Relaxed structures from a DFT study of CHCHCHCH adsorbed on Al-terminated Ni2Al3(10-11)

They can include metastable forms and reference structures, such as a clean host or a free molecule. Learned potentials proposed many of the starting structures, and made any amorphous part.

A slab (Al60C4H4Ni30), relaxed in rev-vdW-DF2 with the first 50 atoms held:
98
Lattice="11.7163 0 0 -5.5533 10.3166 0 0 0 25" pbc="T T F"
Al 5.361 1.13 6
Al 1.908 3.193 6
Al -1.546 5.256 6
Al 6.716 7.32 6
Al 3.262 9.383 6
Al 2.685 0.572 6.107
Al 8.154 1.882 6.054
Al -0.769 2.635 6.107
Al 4.7 3.946 6.054
Al 7.493 4.698 6.107
Al 1.246 6.009 6.054
Al 4.039 6.762 6.107
Al -2.208 8.072 6.054
Al 0.585 8.825 6.107
Al 6.055 10.136 6.054
Ni 9.837 0.777 7.418
Ni 6.383 2.841 7.418
Ni 2.929 4.904 7.418
Ni -0.524 6.967 7.418
Ni -3.978 9.031 7.418
Ni 7.162 0.221 7.528
Ni 3.708 2.284 7.528
Ni 0.254 4.348 7.528
Ni -3.2 6.411 7.528
Ni 5.063 8.474 7.528
Al 2.598 0.427 8.839
Al -0.856 2.49 8.839
Al 7.407 4.553 8.839
Al 3.953 6.617 8.839
Al 0.499 8.68 8.839
Al 5.391 1.179 8.892
Al 8.184 1.932 8.946
Al 1.937 3.243 8.892
Al 4.73 3.995 8.946
Al -1.517 5.306 8.892
Al 1.276 6.059 8.946
Al 6.746 7.369 8.892
Al -2.178 8.122 8.946
Al 3.292 9.433 8.892
Al 6.085 10.185 8.946
Ni 7.074 0.074 10.257
Ni 3.62 2.138 10.257
Ni 0.166 4.201 10.257
Ni -3.287 6.264 10.257
Ni 4.975 8.328 10.257
Ni 0.945 1.582 10.366
Ni 9.207 3.645 10.366
Ni 5.753 5.708 10.366
Ni 2.299 7.771 10.366
Ni -1.155 9.835 10.366
Al 1.2 5.915 11.614
Al -2.274 7.978 11.613
Al 8.082 1.804 11.65
Al -0.836 2.506 11.721
Al 4.631 3.84 11.694
Al 7.406 4.555 11.723
Al 3.97 6.64 11.677
Al 0.507 8.683 11.666
Al 6.021 10.062 11.656
Al 2.625 0.485 11.762
Al 5.403 1.2 11.834
Al 1.955 3.276 11.825
Al -1.496 5.336 11.758
Al 6.762 7.405 11.763
Al 3.324 9.486 11.755
Ni 2.192 7.617 13.135
Ni -1.268 9.617 13.091
Ni 9.1 3.452 13.185
Ni 2.988 5.025 13.157
Ni 5.651 5.544 13.182
Ni -0.468 7.024 13.225
Ni -3.944 9.084 13.245
Ni 9.885 0.87 13.264
Ni 0.892 1.405 13.31
Ni 6.358 2.919 13.355
Al 7.984 1.644 14.44
Al 1.134 5.766 14.371
Al 4.049 6.84 14.425
Al -2.349 7.784 14.377
Al 0.597 8.877 14.384
Al 5.875 9.853 14.43
Al -0.737 2.678 14.494
Al 7.54 4.746 14.48
Al -1.519 5.214 14.456
Al 6.707 7.289 14.469
Al 3.21 9.391 14.451
Al 2.664 0.422 14.612
Al 5.322 1.07 14.605
Al 1.923 3.235 14.623
Al 4.599 3.904 14.629
C 3.976 0.671 16.119
C 3.286 3.586 16.134
H 3.007 4.625 16.391
H -1.32 9.938 16.358
C 3.809 1.462 17.318
C 3.501 2.788 17.323
H 3.947 0.96 18.282
H 3.398 3.29 18.291

A slab (Al60C4H4Ni30), relaxed in rev-vdW-DF2 with the first 50 atoms held:
98
Lattice="11.7163 0 0 -5.5533 10.3166 0 0 0 25" pbc="T T F"
Al 5.361 1.13 6
Al 1.908 3.193 6
Al -1.546 5.256 6
Al 6.716 7.32 6
Al 3.262 9.383 6
Al 2.685 0.572 6.107
Al 8.154 1.882 6.054
Al -0.769 2.635 6.107
Al 4.7 3.946 6.054
Al 7.493 4.698 6.107
Al 1.246 6.009 6.054
Al 4.039 6.762 6.107
Al -2.208 8.072 6.054
Al 0.585 8.825 6.107
Al 6.055 10.136 6.054
Ni 9.837 0.777 7.418
Ni 6.383 2.841 7.418
Ni 2.929 4.904 7.418
Ni -0.524 6.967 7.418
Ni -3.978 9.031 7.418
Ni 7.162 0.221 7.528
Ni 3.708 2.284 7.528
Ni 0.254 4.348 7.528
Ni -3.2 6.411 7.528
Ni 5.063 8.474 7.528
Al 2.598 0.427 8.839
Al -0.856 2.49 8.839
Al 7.407 4.553 8.839
Al 3.953 6.617 8.839
Al 0.499 8.68 8.839
Al 5.391 1.179 8.892
Al 8.184 1.932 8.946
Al 1.937 3.243 8.892
Al 4.73 3.995 8.946
Al -1.517 5.306 8.892
Al 1.276 6.059 8.946
Al 6.746 7.369 8.892
Al -2.178 8.122 8.946
Al 3.292 9.433 8.892
Al 6.085 10.185 8.946
Ni 7.074 0.074 10.257
Ni 3.62 2.138 10.257
Ni 0.166 4.201 10.257
Ni -3.287 6.264 10.257
Ni 4.975 8.328 10.257
Ni 0.945 1.582 10.366
Ni 9.207 3.645 10.366
Ni 5.753 5.708 10.366
Ni 2.299 7.771 10.366
Ni -1.155 9.835 10.366
Al 8.112 1.796 11.64
Al -2.266 8 11.623
Al -0.854 2.512 11.709
Al 4.644 3.857 11.675
Al 7.406 4.564 11.691
Al 1.192 5.926 11.651
Al 3.969 6.649 11.734
Al 6.78 7.401 11.735
Al 0.504 8.696 11.698
Al 5.993 10.037 11.697
Al 2.648 0.483 11.76
Al 5.433 1.222 11.753
Al 1.97 3.294 11.767
Al -1.497 5.352 11.765
Al 3.313 9.481 11.771
Ni 0.886 1.451 13.111
Ni 9.07 3.464 13.175
Ni 5.636 5.549 13.213
Ni 2.202 7.622 13.164
Ni -3.962 9.108 13.168
Ni -1.274 9.626 13.217
Ni 9.912 0.834 13.32
Ni 6.437 2.935 13.254
Ni 2.956 4.973 13.271
Ni -0.481 7.067 13.261
Al 5.222 1.173 14.42
Al 7.934 1.548 14.403
Al 7.559 4.853 14.422
Al 6.537 7.459 14.408
Al -2.458 7.73 14.361
Al 0.679 8.967 14.435
Al -0.809 2.658 14.452
Al 1.741 3.252 14.493
Al 4.587 3.777 14.51
Al -1.484 5.202 14.459
Al 1.131 5.862 14.455
Al 3.433 9.297 14.472
Al 3.983 6.719 14.556
Al 2.689 0.418 14.654
Al 6.185 10.209 14.726
C 3.891 2.253 15.683
C 1.546 0.327 16.298
C 2.541 2.6 16.361
H 4.62 2.004 16.498
C 1.671 1.594 16.889
H 2.596 3.51 16.976
H -4.332 9.825 16.959
H 1.073 1.878 17.77

A slab (Al60C4H4Ni30), relaxed in rev-vdW-DF2 with the first 50 atoms held:
98
Lattice="11.7163 0 0 -5.5533 10.3166 0 0 0 25" pbc="T T F"
Al 5.361 1.13 6
Al 1.908 3.193 6
Al -1.546 5.256 6
Al 6.716 7.32 6
Al 3.262 9.383 6
Al 2.685 0.572 6.107
Al 8.154 1.882 6.054
Al -0.769 2.635 6.107
Al 4.7 3.946 6.054
Al 7.493 4.698 6.107
Al 1.246 6.009 6.054
Al 4.039 6.762 6.107
Al -2.208 8.072 6.054
Al 0.585 8.825 6.107
Al 6.055 10.136 6.054
Ni 9.837 0.777 7.418
Ni 6.383 2.841 7.418
Ni 2.929 4.904 7.418
Ni -0.524 6.967 7.418
Ni -3.978 9.031 7.418
Ni 7.162 0.221 7.528
Ni 3.708 2.284 7.528
Ni 0.254 4.348 7.528
Ni -3.2 6.411 7.528
Ni 5.063 8.474 7.528
Al 2.598 0.427 8.839
Al -0.856 2.49 8.839
Al 7.407 4.553 8.839
Al 3.953 6.617 8.839
Al 0.499 8.68 8.839
Al 5.391 1.179 8.892
Al 8.184 1.932 8.946
Al 1.937 3.243 8.892
Al 4.73 3.995 8.946
Al -1.517 5.306 8.892
Al 1.276 6.059 8.946
Al 6.746 7.369 8.892
Al -2.178 8.122 8.946
Al 3.292 9.433 8.892
Al 6.085 10.185 8.946
Ni 7.074 0.074 10.257
Ni 3.62 2.138 10.257
Ni 0.166 4.201 10.257
Ni -3.287 6.264 10.257
Ni 4.975 8.328 10.257
Ni 0.945 1.582 10.366
Ni 9.207 3.645 10.366
Ni 5.753 5.708 10.366
Ni 2.299 7.771 10.366
Ni -1.155 9.835 10.366
Al 4.654 3.868 11.635
Al 1.186 5.95 11.623
Al 8.091 1.797 11.655
Al -0.839 2.492 11.709
Al 1.955 3.312 11.74
Al 7.427 4.588 11.736
Al -1.479 5.334 11.723
Al 3.952 6.646 11.695
Al -2.278 7.967 11.692
Al 6.034 10.056 11.654
Al 2.623 0.487 11.777
Al 5.397 1.214 11.816
Al 6.76 7.418 11.782
Al 0.545 8.734 11.758
Al 3.339 9.472 11.769
Ni -0.506 7.035 13.139
Ni -1.239 9.662 13.068
Ni 9.095 3.461 13.184
Ni 2.971 5.044 13.232
Ni 5.647 5.548 13.172
Ni 9.893 0.864 13.279
Ni 0.842 1.373 13.272
Ni 6.409 2.913 13.274
Ni 2.16 7.593 13.252
Ni -3.875 9.085 13.338
Al -0.712 2.777 14.435
Al 1.933 3.188 14.411
Al 4.538 3.73 14.391
Al -1.692 5.348 14.375
Al 0.995 5.704 14.362
Al 4.148 6.93 14.417
Al 5.846 9.751 14.401
Al 7.997 1.661 14.454
Al 7.461 4.655 14.532
Al 6.891 7.218 14.474
Al 3.12 9.423 14.457
Al 2.712 0.517 14.63
Al 5.343 1.056 14.586
Al -2.126 8.033 14.731
Al 0.449 8.725 14.675
C 3.939 1.025 16.174
C -0.805 8.286 16.286
H 3.702 2.052 16.493
H -0.531 7.275 16.64
C 4.242 0.21 17.334
C -0.963 9.199 17.39
H 4.206 0.734 18.296
H -0.77 8.8 18.393

A slab (Al60C4H4Ni30), relaxed in rev-vdW-DF2 with the first 50 atoms held:
98
Lattice="11.7163 0 0 -5.5533 10.3166 0 0 0 25" pbc="T T F"
Al 5.361 1.13 6
Al 1.908 3.193 6
Al -1.546 5.256 6
Al 6.716 7.32 6
Al 3.262 9.383 6
Al 2.685 0.572 6.107
Al 8.154 1.882 6.054
Al -0.769 2.635 6.107
Al 4.7 3.946 6.054
Al 7.493 4.698 6.107
Al 1.246 6.009 6.054
Al 4.039 6.762 6.107
Al -2.208 8.072 6.054
Al 0.585 8.825 6.107
Al 6.055 10.136 6.054
Ni 9.837 0.777 7.418
Ni 6.383 2.841 7.418
Ni 2.929 4.904 7.418
Ni -0.524 6.967 7.418
Ni -3.978 9.031 7.418
Ni 7.162 0.221 7.528
Ni 3.708 2.284 7.528
Ni 0.254 4.348 7.528
Ni -3.2 6.411 7.528
Ni 5.063 8.474 7.528
Al 2.598 0.427 8.839
Al -0.856 2.49 8.839
Al 7.407 4.553 8.839
Al 3.953 6.617 8.839
Al 0.499 8.68 8.839
Al 5.391 1.179 8.892
Al 8.184 1.932 8.946
Al 1.937 3.243 8.892
Al 4.73 3.995 8.946
Al -1.517 5.306 8.892
Al 1.276 6.059 8.946
Al 6.746 7.369 8.892
Al -2.178 8.122 8.946
Al 3.292 9.433 8.892
Al 6.085 10.185 8.946
Ni 7.074 0.074 10.257
Ni 3.62 2.138 10.257
Ni 0.166 4.201 10.257
Ni -3.287 6.264 10.257
Ni 4.975 8.328 10.257
Ni 0.945 1.582 10.366
Ni 9.207 3.645 10.366
Ni 5.753 5.708 10.366
Ni 2.299 7.771 10.366
Ni -1.155 9.835 10.366
Al 8.109 1.798 11.642
Al 4.648 3.854 11.62
Al 1.173 5.934 11.646
Al 6.02 10.042 11.639
Al 2.595 0.434 11.693
Al 5.416 1.217 11.747
Al -0.845 2.507 11.708
Al 3.953 6.625 11.681
Al -2.27 7.959 11.706
Al 0.516 8.685 11.704
Al 1.959 3.288 11.761
Al 7.44 4.606 11.752
Al -1.498 5.333 11.828
Al 6.756 7.41 11.802
Al 3.323 9.473 11.761
Ni 5.634 5.506 13.139
Ni -1.228 9.699 13.116
Ni 0.822 1.405 13.191
Ni 6.41 2.874 13.224
Ni 9.089 3.485 13.223
Ni 2.963 5.009 13.25
Ni 2.236 7.597 13.184
Ni 9.914 0.832 13.261
Ni -0.521 7.072 13.271
Ni -3.875 9.095 13.287
Al 2.732 0.698 14.422
Al 8.022 1.609 14.415
Al 4.498 3.653 14.376
Al 1.094 5.83 14.42
Al 4.187 6.852 14.416
Al 5.931 9.784 14.407
Al 5.374 1.083 14.456
Al -0.773 2.679 14.465
Al 1.822 3.238 14.453
Al 6.929 7.194 14.524
Al 0.63 8.844 14.473
Al 3.267 9.36 14.466
Al 7.364 4.527 14.565
Al -1.532 5.279 14.626
Al -2.16 8.206 14.745
C 7.793 5.914 15.883
C -2.484 5.736 16.417
H 7.052 6.01 16.708
C -1.764 8.111 16.655
H -2.433 4.808 17.015
C -1.874 6.859 17.168
H -1.366 8.915 17.286
H -1.486 6.62 18.171

A slab (Al60C4H4Ni30), relaxed in rev-vdW-DF2 with the first 50 atoms held:
98
Lattice="11.7163 0 0 -5.5533 10.3166 0 0 0 25" pbc="T T F"
Al 5.361 1.13 6
Al 1.908 3.193 6
Al -1.546 5.256 6
Al 6.716 7.32 6
Al 3.262 9.383 6
Al 2.685 0.572 6.107
Al 8.154 1.882 6.054
Al -0.769 2.635 6.107
Al 4.7 3.946 6.054
Al 7.493 4.698 6.107
Al 1.246 6.009 6.054
Al 4.039 6.762 6.107
Al -2.208 8.072 6.054
Al 0.585 8.825 6.107
Al 6.055 10.136 6.054
Ni 9.837 0.777 7.418
Ni 6.383 2.841 7.418
Ni 2.929 4.904 7.418
Ni -0.524 6.967 7.418
Ni -3.978 9.031 7.418
Ni 7.162 0.221 7.528
Ni 3.708 2.284 7.528
Ni 0.254 4.348 7.528
Ni -3.2 6.411 7.528
Ni 5.063 8.474 7.528
Al 2.598 0.427 8.839
Al -0.856 2.49 8.839
Al 7.407 4.553 8.839
Al 3.953 6.617 8.839
Al 0.499 8.68 8.839
Al 5.391 1.179 8.892
Al 8.184 1.932 8.946
Al 1.937 3.243 8.892
Al 4.73 3.995 8.946
Al -1.517 5.306 8.892
Al 1.276 6.059 8.946
Al 6.746 7.369 8.892
Al -2.178 8.122 8.946
Al 3.292 9.433 8.892
Al 6.085 10.185 8.946
Ni 7.074 0.074 10.257
Ni 3.62 2.138 10.257
Ni 0.166 4.201 10.257
Ni -3.287 6.264 10.257
Ni 4.975 8.328 10.257
Ni 0.945 1.582 10.366
Ni 9.207 3.645 10.366
Ni 5.753 5.708 10.366
Ni 2.299 7.771 10.366
Ni -1.155 9.835 10.366
Al 4.639 3.864 11.639
Al 1.191 5.928 11.638
Al -2.266 7.994 11.618
Al 6 10.044 11.617
Al 2.634 0.46 11.724
Al 8.112 1.808 11.652
Al -0.835 2.531 11.743
Al 7.427 4.552 11.716
Al 3.96 6.638 11.708
Al 0.509 8.714 11.699
Al 5.42 1.217 11.795
Al 1.95 3.285 11.803
Al -1.506 5.357 11.76
Al 6.755 7.383 11.755
Al 3.315 9.478 11.765
Ni 0.872 1.383 13.112
Ni 5.649 5.513 13.206
Ni -0.471 7.078 13.209
Ni 2.175 7.623 13.17
Ni -3.97 9.027 13.196
Ni -1.308 9.652 13.223
Ni 9.867 0.866 13.287
Ni 6.417 2.931 13.266
Ni 9.148 3.418 13.281
Ni 2.96 5.01 13.259
Al 7.925 1.602 14.438
Al 4.536 3.736 14.414
Al -1.43 5.174 14.444
Al 1.114 5.823 14.433
Al -2.398 7.699 14.367
Al 5.872 9.835 14.364
Al 2.519 0.376 14.525
Al 5.24 1.151 14.517
Al 7.584 4.763 14.465
Al 4.045 6.823 14.469
Al 6.673 7.279 14.483
Al 0.588 8.915 14.464
Al 3.23 9.366 14.467
Al -0.618 2.525 14.599
Al 1.973 3.205 14.561
C 3.823 2.2 15.644
C 0.842 2.833 16.217
C 2.791 1.281 16.365
H 4.346 2.794 16.446
C 1.554 1.823 16.872
H 0.177 3.431 16.856
H 3.274 0.563 17.044
H 1.191 1.409 17.826
